Relaxed structures from a DFT study of ZrHCp2Cl adsorbed on Al-terminated D023-ZrAl3(110)

They can include metastable forms and reference structures, such as a clean host or a free molecule. Learned potentials proposed many of the starting structures, and made any amorphous part.

A slab (Al110C10ClH11Zr31), relaxed in rev-vdW-DF2 with the first 80 atoms held:
163
Lattice="16.5987 0 0 -7.5872 14.7631 0 0 0 27.5" pbc="T T F"
Al 8.299 0 6
Al 15.389 0.738 6
Al 5.881 1.476 6
Al 12.971 2.215 6
Al 3.462 2.953 6
Al 10.552 3.691 6
Al 1.044 4.429 6
Al 8.134 5.167 6
Al -1.375 5.905 6
Al 5.715 6.643 6
Al -3.794 7.382 6
Al 3.296 8.12 6
Al 10.386 8.858 6
Al 0.878 9.596 6
Al 7.968 10.334 6
Al -1.541 11.072 6
Al 5.549 11.81 6
Al -3.959 12.549 6
Al 3.131 13.287 6
Al -6.378 14.025 6
Al 3.546 0.37 7.417
Zr 10.692 1.2 7.417
Zr 1.07 1.753 7.417
Al 8.216 2.583 7.417
Al -1.292 3.323 7.417
Zr 5.854 4.153 7.417
Zr 12.831 4.705 7.417
Al 3.379 5.535 7.417
Al 10.47 6.275 7.417
Zr 1.017 7.105 7.417
Zr 7.994 7.658 7.417
Al -1.458 8.488 7.417
Al 5.633 9.228 7.417
Zr -3.82 10.058 7.417
Zr 3.157 10.611 7.417
Al 10.303 11.441 7.417
Al 0.796 12.181 7.417
Zr 7.942 13.011 7.417
Zr -1.68 13.563 7.417
Al 5.466 14.393 7.417
Al 8.299 0 8.834
Al 15.389 0.738 8.834
Al 5.881 1.476 8.834
Al 12.971 2.215 8.834
Al 3.462 2.953 8.834
Al 10.552 3.691 8.834
Al 1.044 4.429 8.834
Al 8.134 5.167 8.834
Al -1.375 5.905 8.834
Al 5.715 6.643 8.834
Al -3.794 7.382 8.834
Al 3.296 8.12 8.834
Al 10.386 8.858 8.834
Al 0.878 9.596 8.834
Al 7.968 10.334 8.834
Al -1.541 11.072 8.834
Al 5.549 11.81 8.834
Al -3.959 12.549 8.834
Al 3.131 13.287 8.834
Al -6.378 14.025 8.834
Zr 3.488 0.276 10.25
Al 10.634 1.106 10.25
Al 1.127 1.846 10.25
Zr 8.273 2.676 10.25
Zr -1.349 3.229 10.25
Al 5.797 4.059 10.25
Al 12.889 4.799 10.25
Zr 3.436 5.629 10.25
Zr 10.413 6.182 10.25
Al 0.96 7.012 10.25
Al 8.051 7.752 10.25
Zr -1.401 8.582 10.25
Zr 5.576 9.134 10.25
Al -3.877 9.964 10.25
Al 3.214 10.704 10.25
Zr 10.36 11.534 10.25
Zr 0.738 12.087 10.25
Al 7.885 12.917 10.25
Al -1.623 13.657 10.25
Zr 5.523 14.487 10.25
Al 8.3 0 11.577
Al 5.882 1.478 11.582
Al 3.462 2.952 11.583
Al 1.042 4.429 11.582
Al -1.375 5.907 11.583
Al 12.802 7.381 11.577
Al 10.384 8.857 11.579
Al 7.968 10.335 11.585
Al 5.549 11.811 11.582
Al 3.13 13.287 11.582
Al 15.375 0.747 11.721
Al 12.984 2.207 11.715
Al 10.53 3.703 11.727
Al 8.157 5.153 11.723
Al 5.707 6.649 11.704
Al 3.313 8.11 11.723
Al 0.861 9.606 11.72
Al -1.525 11.063 11.72
Al -3.976 12.559 11.72
Al -6.362 14.015 11.721
Zr 1.081 1.765 13.05
Zr 1.004 7.095 13.05
Zr -3.829 10.046 13.05
Zr 3.16 10.628 13.049
Zr -1.673 13.577 13.05
Zr 10.691 1.203 13.056
Zr 5.863 4.156 13.055
Zr 12.829 4.708 13.052
Zr 7.993 7.644 13.07
Zr 7.936 12.996 13.05
Al 3.498 0.293 13.408
Al -1.335 3.244 13.389
Al 3.42 5.613 13.396
Al 10.407 6.171 13.442
Al -1.412 8.568 13.407
Al 5.583 9.162 13.39
Al 10.35 11.52 13.407
Al 0.746 12.104 13.408
Al 5.517 14.469 13.39
Al 8.283 2.693 13.461
Al 8.301 0.002 14.215
Al 5.877 1.482 14.224
Al 3.475 2.96 14.23
Al 1.043 4.429 14.232
Al -1.386 5.9 14.229
Al -3.792 7.381 14.217
Al 10.38 8.863 14.219
Al 7.968 10.322 14.232
Al 5.549 11.813 14.232
Al 3.13 13.299 14.228
Al 15.385 0.743 14.549
Al 13.005 2.194 14.531
Al 5.666 6.682 14.512
Al 3.294 8.123 14.545
Al 0.866 9.604 14.555
Al -1.533 11.068 14.554
Al -3.97 12.555 14.553
Al -6.369 14.02 14.556
Al 10.582 3.686 14.7
Al 8.1 5.174 14.758
H 10.959 3.585 16.397
H 10.734 6.926 16.387
H 7.78 1.868 16.647
H 10.387 1.209 16.8
H 12.651 5.171 17.113
Cl 7.367 5.264 17.071
C 10.803 6.417 17.347
C 8.432 2.035 17.503
C 9.807 1.694 17.584
Zr 9.663 4.21 17.624
C 11.813 5.485 17.731
C 9.919 6.584 18.445
H 9.044 7.227 18.462
C 8.056 2.637 18.738
C 10.291 2.118 18.846
H 7.066 3.007 18.989
C 11.526 5.056 19.05
H 11.309 1.997 19.209
C 10.348 5.73 19.49
C 9.203 2.694 19.564
H 12.113 4.352 19.633
H 9.881 5.631 20.467
H 9.243 3.094 20.573

A slab (Al110C10ClH11Zr31), relaxed in rev-vdW-DF2 with the first 80 atoms held:
163
Lattice="16.5987 0 0 -7.5872 14.7631 0 0 0 27.5" pbc="T T F"
Al 8.299 0 6
Al 15.389 0.738 6
Al 5.881 1.476 6
Al 12.971 2.215 6
Al 3.462 2.953 6
Al 10.552 3.691 6
Al 1.044 4.429 6
Al 8.134 5.167 6
Al -1.375 5.905 6
Al 5.715 6.643 6
Al -3.794 7.382 6
Al 3.296 8.12 6
Al 10.386 8.858 6
Al 0.878 9.596 6
Al 7.968 10.334 6
Al -1.541 11.072 6
Al 5.549 11.81 6
Al -3.959 12.549 6
Al 3.131 13.287 6
Al -6.378 14.025 6
Al 3.546 0.37 7.417
Zr 10.692 1.2 7.417
Zr 1.07 1.753 7.417
Al 8.216 2.583 7.417
Al -1.292 3.323 7.417
Zr 5.854 4.153 7.417
Zr 12.831 4.705 7.417
Al 3.379 5.535 7.417
Al 10.47 6.275 7.417
Zr 1.017 7.105 7.417
Zr 7.994 7.658 7.417
Al -1.458 8.488 7.417
Al 5.633 9.228 7.417
Zr -3.82 10.058 7.417
Zr 3.157 10.611 7.417
Al 10.303 11.441 7.417
Al 0.796 12.181 7.417
Zr 7.942 13.011 7.417
Zr -1.68 13.563 7.417
Al 5.466 14.393 7.417
Al 8.299 0 8.834
Al 15.389 0.738 8.834
Al 5.881 1.476 8.834
Al 12.971 2.215 8.834
Al 3.462 2.953 8.834
Al 10.552 3.691 8.834
Al 1.044 4.429 8.834
Al 8.134 5.167 8.834
Al -1.375 5.905 8.834
Al 5.715 6.643 8.834
Al -3.794 7.382 8.834
Al 3.296 8.12 8.834
Al 10.386 8.858 8.834
Al 0.878 9.596 8.834
Al 7.968 10.334 8.834
Al -1.541 11.072 8.834
Al 5.549 11.81 8.834
Al -3.959 12.549 8.834
Al 3.131 13.287 8.834
Al -6.378 14.025 8.834
Zr 3.488 0.276 10.25
Al 10.634 1.106 10.25
Al 1.127 1.846 10.25
Zr 8.273 2.676 10.25
Zr -1.349 3.229 10.25
Al 5.797 4.059 10.25
Al 12.889 4.799 10.25
Zr 3.436 5.629 10.25
Zr 10.413 6.182 10.25
Al 0.96 7.012 10.25
Al 8.051 7.752 10.25
Zr -1.401 8.582 10.25
Zr 5.576 9.134 10.25
Al -3.877 9.964 10.25
Al 3.214 10.704 10.25
Zr 10.36 11.534 10.25
Zr 0.738 12.087 10.25
Al 7.885 12.917 10.25
Al -1.623 13.657 10.25
Zr 5.523 14.487 10.25
Al 8.298 0 11.576
Al 5.881 1.477 11.582
Al 3.462 2.953 11.582
Al 1.043 4.428 11.585
Al -1.372 5.906 11.58
Al -3.791 7.383 11.577
Al 10.387 8.857 11.583
Al 7.969 10.334 11.582
Al 5.549 11.811 11.584
Al 3.129 13.286 11.581
Al 15.373 0.748 11.721
Al 12.987 2.204 11.72
Al 10.537 3.7 11.72
Al 8.151 5.157 11.72
Al 5.698 6.653 11.723
Al 3.304 8.114 11.704
Al 0.855 9.61 11.723
Al -1.519 11.059 11.727
Al -3.973 12.556 11.715
Al -6.363 14.016 11.721
Zr 10.685 1.186 13.05
Zr 5.851 4.135 13.049
Zr 12.841 4.718 13.05
Zr 8.007 7.669 13.049
Zr 7.93 12.999 13.05
Zr 1.075 1.768 13.05
Zr 1.019 7.12 13.071
Zr -3.816 10.056 13.053
Zr 3.149 10.608 13.054
Zr -1.68 13.56 13.056
Al 3.494 0.295 13.39
Al 8.266 2.66 13.409
Al -1.339 3.244 13.408
Al 3.429 5.6 13.388
Al 10.423 6.196 13.406
Al -1.396 8.592 13.441
Al 5.591 9.15 13.397
Al 10.347 11.52 13.39
Al 5.513 14.47 13.408
Al 0.728 12.069 13.465
Al 5.882 1.464 14.227
Al 3.463 2.95 14.233
Al 1.044 4.441 14.233
Al -1.369 5.901 14.221
Al 12.802 7.383 14.218
Al 10.397 8.864 14.229
Al 7.968 10.334 14.232
Al 5.536 11.803 14.23
Al 3.134 13.281 14.223
Al 0.712 14.761 14.214
Al 5.717 6.64 14.545
Al 3.345 8.079 14.511
Al -3.994 12.57 14.531
Al -6.373 14.021 14.549
Al 15.38 0.744 14.556
Al 12.981 2.208 14.553
Al 10.544 3.696 14.554
Al 8.146 5.16 14.555
Al -1.57 11.078 14.702
Al 0.911 9.59 14.757
H -1.783 7.881 16.378
H -1.939 11.187 16.401
H 1.32 12.875 16.696
H -1.281 13.576 16.751
Cl 1.661 9.52 17.062
H -3.649 9.65 17.199
C -1.81 8.376 17.347
C 0.635 12.725 17.53
Zr -0.635 10.567 17.624
C -0.736 13.089 17.558
C -2.793 9.315 17.782
H -0.022 7.527 18.383
C -0.891 8.179 18.409
C 0.956 12.123 18.78
C -1.273 12.681 18.805
C -2.454 9.717 19.096
H 1.93 11.738 19.069
H -2.302 12.819 19.127
C -1.27 9.022 19.483
C -0.222 12.094 19.566
H -3.01 10.421 19.711
H -0.764 9.099 20.442
H -0.306 11.7 20.576

A slab (Al110C10ClH11Zr31), relaxed in rev-vdW-DF2 with the first 80 atoms held:
163
Lattice="16.5987 0 0 -7.5872 14.7631 0 0 0 27.5" pbc="T T F"
Al 8.299 0 6
Al 15.389 0.738 6
Al 5.881 1.476 6
Al 12.971 2.215 6
Al 3.462 2.953 6
Al 10.552 3.691 6
Al 1.044 4.429 6
Al 8.134 5.167 6
Al -1.375 5.905 6
Al 5.715 6.643 6
Al -3.794 7.382 6
Al 3.296 8.12 6
Al 10.386 8.858 6
Al 0.878 9.596 6
Al 7.968 10.334 6
Al -1.541 11.072 6
Al 5.549 11.81 6
Al -3.959 12.549 6
Al 3.131 13.287 6
Al -6.378 14.025 6
Al 3.546 0.37 7.417
Zr 10.692 1.2 7.417
Zr 1.07 1.753 7.417
Al 8.216 2.583 7.417
Al -1.292 3.323 7.417
Zr 5.854 4.153 7.417
Zr 12.831 4.705 7.417
Al 3.379 5.535 7.417
Al 10.47 6.275 7.417
Zr 1.017 7.105 7.417
Zr 7.994 7.658 7.417
Al -1.458 8.488 7.417
Al 5.633 9.228 7.417
Zr -3.82 10.058 7.417
Zr 3.157 10.611 7.417
Al 10.303 11.441 7.417
Al 0.796 12.181 7.417
Zr 7.942 13.011 7.417
Zr -1.68 13.563 7.417
Al 5.466 14.393 7.417
Al 8.299 0 8.834
Al 15.389 0.738 8.834
Al 5.881 1.476 8.834
Al 12.971 2.215 8.834
Al 3.462 2.953 8.834
Al 10.552 3.691 8.834
Al 1.044 4.429 8.834
Al 8.134 5.167 8.834
Al -1.375 5.905 8.834
Al 5.715 6.643 8.834
Al -3.794 7.382 8.834
Al 3.296 8.12 8.834
Al 10.386 8.858 8.834
Al 0.878 9.596 8.834
Al 7.968 10.334 8.834
Al -1.541 11.072 8.834
Al 5.549 11.81 8.834
Al -3.959 12.549 8.834
Al 3.131 13.287 8.834
Al -6.378 14.025 8.834
Zr 3.488 0.276 10.25
Al 10.634 1.106 10.25
Al 1.127 1.846 10.25
Zr 8.273 2.676 10.25
Zr -1.349 3.229 10.25
Al 5.797 4.059 10.25
Al 12.889 4.799 10.25
Zr 3.436 5.629 10.25
Zr 10.413 6.182 10.25
Al 0.96 7.012 10.25
Al 8.051 7.752 10.25
Zr -1.401 8.582 10.25
Zr 5.576 9.134 10.25
Al -3.877 9.964 10.25
Al 3.214 10.704 10.25
Zr 10.36 11.534 10.25
Zr 0.738 12.087 10.25
Al 7.885 12.917 10.25
Al -1.623 13.657 10.25
Zr 5.523 14.487 10.25
Al 8.297 -0.001 11.592
Al 5.882 1.476 11.585
Al 3.464 2.95 11.582
Al 1.046 4.426 11.579
Al -1.378 5.91 11.572
Al 10.4 8.867 11.61
Al 7.967 10.337 11.57
Al 5.545 11.815 11.578
Al 3.123 13.287 11.584
Al 15.361 0.755 11.719
Al 12.981 2.211 11.724
Al 10.541 3.702 11.725
Al 8.151 5.155 11.717
Al 5.7 6.645 11.713
Al -3.794 7.394 11.667
Al 3.321 8.105 11.713
Al 0.878 9.595 11.684
Al -1.534 11.063 11.697
Al -3.98 12.55 11.704
Al -6.381 14.026 11.701
Zr 1.064 1.779 13.04
Zr 1.032 7.08 13.037
Zr 7.989 7.667 13.026
Zr 3.173 10.614 13.034
Zr 7.915 13.004 13.042
Zr 10.673 1.184 13.056
Zr 5.851 4.132 13.051
Zr 12.845 4.73 13.061
Zr -3.811 10.063 13.09
Zr -1.708 13.538 13.083
Al 0.76 12.086 13.304
Al 3.477 0.316 13.396
Al 8.26 2.655 13.411
Al -1.343 3.253 13.41
Al 3.435 5.602 13.4
Al 10.442 6.224 13.393
Al -1.349 8.59 13.362
Al 5.583 9.142 13.382
Al 10.34 11.541 13.4
Al 5.501 14.47 13.41
Al 5.875 1.459 14.238
Al 3.457 2.958 14.235
Al 1.047 4.438 14.228
Al -1.357 5.911 14.22
Al 7.924 10.341 14.217
Al 5.53 11.806 14.225
Al 3.123 13.28 14.235
Al 0.692 14.746 14.247
Al 10.269 8.849 14.271
Al -3.738 7.373 14.405
Al 15.362 0.754 14.549
Al 8.148 5.173 14.548
Al 5.719 6.644 14.545
Al 3.334 8.103 14.524
Al -6.423 14.061 14.493
Al 12.974 2.215 14.554
Al 10.542 3.706 14.553
Al 0.96 9.554 14.578
Al -1.488 11.135 14.632
Al -4.005 12.637 14.643
H -3.303 10.391 14.967
Zr -4.609 9.506 16.318
H 9.329 7.714 16.616
H 1.261 11.396 16.599
C 0.462 10.662 16.694
C -0.954 10.979 16.766
Cl -4.322 12.036 16.936
H 11.652 6.398 17.05
C 0.618 9.286 16.976
H -1.311 11.972 17.049
H 1.567 8.762 17.078
C 10.18 8.096 17.177
C -1.596 9.759 17.193
C -0.666 8.735 17.268
C 11.394 7.379 17.442
H -0.867 7.69 17.498
H -2.631 9.7 17.554
C 10.202 9.285 17.977
H 9.427 10.049 18.005
C 12.137 8.124 18.401
C 11.402 9.287 18.737
H -3.489 7.846 18.805
H -4.877 10.068 19.424

A slab (Al110C10ClH11Zr31), relaxed in rev-vdW-DF2 with the first 80 atoms held:
163
Lattice="16.5987 0 0 -7.5872 14.7631 0 0 0 27.5" pbc="T T F"
Al 8.299 0 6
Al 15.389 0.738 6
Al 5.881 1.476 6
Al 12.971 2.215 6
Al 3.462 2.953 6
Al 10.552 3.691 6
Al 1.044 4.429 6
Al 8.134 5.167 6
Al -1.375 5.905 6
Al 5.715 6.643 6
Al -3.794 7.382 6
Al 3.296 8.12 6
Al 10.386 8.858 6
Al 0.878 9.596 6
Al 7.968 10.334 6
Al -1.541 11.072 6
Al 5.549 11.81 6
Al -3.959 12.549 6
Al 3.131 13.287 6
Al -6.378 14.025 6
Al 3.546 0.37 7.417
Zr 10.692 1.2 7.417
Zr 1.07 1.753 7.417
Al 8.216 2.583 7.417
Al -1.292 3.323 7.417
Zr 5.854 4.153 7.417
Zr 12.831 4.705 7.417
Al 3.379 5.535 7.417
Al 10.47 6.275 7.417
Zr 1.017 7.105 7.417
Zr 7.994 7.658 7.417
Al -1.458 8.488 7.417
Al 5.633 9.228 7.417
Zr -3.82 10.058 7.417
Zr 3.157 10.611 7.417
Al 10.303 11.441 7.417
Al 0.796 12.181 7.417
Zr 7.942 13.011 7.417
Zr -1.68 13.563 7.417
Al 5.466 14.393 7.417
Al 8.299 0 8.834
Al 15.389 0.738 8.834
Al 5.881 1.476 8.834
Al 12.971 2.215 8.834
Al 3.462 2.953 8.834
Al 10.552 3.691 8.834
Al 1.044 4.429 8.834
Al 8.134 5.167 8.834
Al -1.375 5.905 8.834
Al 5.715 6.643 8.834
Al -3.794 7.382 8.834
Al 3.296 8.12 8.834
Al 10.386 8.858 8.834
Al 0.878 9.596 8.834
Al 7.968 10.334 8.834
Al -1.541 11.072 8.834
Al 5.549 11.81 8.834
Al -3.959 12.549 8.834
Al 3.131 13.287 8.834
Al -6.378 14.025 8.834
Zr 3.488 0.276 10.25
Al 10.634 1.106 10.25
Al 1.127 1.846 10.25
Zr 8.273 2.676 10.25
Zr -1.349 3.229 10.25
Al 5.797 4.059 10.25
Al 12.889 4.799 10.25
Zr 3.436 5.629 10.25
Zr 10.413 6.182 10.25
Al 0.96 7.012 10.25
Al 8.051 7.752 10.25
Zr -1.401 8.582 10.25
Zr 5.576 9.134 10.25
Al -3.877 9.964 10.25
Al 3.214 10.704 10.25
Zr 10.36 11.534 10.25
Zr 0.738 12.087 10.25
Al 7.885 12.917 10.25
Al -1.623 13.657 10.25
Zr 5.523 14.487 10.25
Al 8.3 -0.001 11.582
Al 5.88 1.476 11.584
Al 3.463 2.954 11.581
Al 1.042 4.43 11.576
Al -1.375 5.905 11.582
Al -3.793 7.382 11.582
Al 10.387 8.859 11.585
Al 7.968 10.332 11.58
Al 5.549 11.808 11.577
Al 3.132 13.288 11.583
Al 15.374 0.748 11.72
Al 12.988 2.204 11.72
Al 10.536 3.701 11.723
Al 8.142 5.163 11.704
Al 5.692 6.658 11.724
Al 3.318 8.106 11.727
Al 0.865 9.605 11.715
Al -1.526 11.064 11.721
Al -3.975 12.559 11.721
Al -6.362 14.015 11.72
Zr 10.688 1.184 13.049
Zr 1.079 1.765 13.049
Zr 12.846 4.716 13.049
Zr 7.935 12.997 13.05
Zr 5.854 4.162 13.055
Zr 1.021 7.106 13.056
Zr 7.982 7.65 13.07
Zr -3.831 10.047 13.05
Zr 3.161 10.609 13.053
Zr -1.675 13.579 13.05
Al 3.499 0.293 13.409
Al 8.266 2.655 13.397
Al -1.337 3.243 13.409
Al 10.435 6.202 13.388
Al -1.415 8.568 13.389
Al 5.57 9.126 13.44
Al 10.352 11.519 13.407
Al 0.745 12.105 13.39
Al 5.515 14.472 13.407
Al 3.448 5.649 13.471
Al 8.299 0 14.232
Al 5.881 1.492 14.231
Al 3.469 2.954 14.223
Al 1.048 4.429 14.213
Al -1.363 5.91 14.227
Al -3.791 7.382 14.232
Al 10.376 8.852 14.233
Al 7.974 10.331 14.221
Al 5.547 11.814 14.216
Al 3.13 13.275 14.229
Al 10.556 3.691 14.545
Al 8.192 5.142 14.512
Al 0.843 9.616 14.531
Al -1.535 11.07 14.549
Al 15.381 0.743 14.554
Al 12.982 2.208 14.555
Al -3.968 12.555 14.556
Al -6.367 14.019 14.553
Al 3.277 8.147 14.703
Al 5.739 6.619 14.76
H 3.008 8.418 16.401
H 5.997 9.821 16.364
H 1.29 6.54 16.648
H 3.187 4.64 16.859
Cl 6.152 5.997 17.07
H 3.569 10.646 17.204
C 5.555 9.614 17.337
C 1.931 6.37 17.512
C 2.925 5.369 17.624
Zr 4.166 7.553 17.624
C 4.269 10.045 17.781
H 7.147 8.428 18.36
C 6.166 8.892 18.394
C 1.944 7.141 18.703
C 3.538 5.498 18.904
H 1.298 7.99 18.916
C 4.081 9.557 19.097
H 4.339 4.875 19.293
C 5.252 8.833 19.474
C 2.927 6.589 19.571
H 3.202 9.716 19.716
H 5.425 8.348 20.431
H 3.167 6.941 20.571
